First-principles data

Within r2SCAN meta-GGA, hexagonal Co-Ni-Cu compound CoNi6Cu2 in P-6m2, no. 187 is found to have a colour CIELAB (L*) of 86, a colour CIELAB (a*) of -2, a colour CIELAB (b*) of 4 and a colour CIELAB (C*) of 4.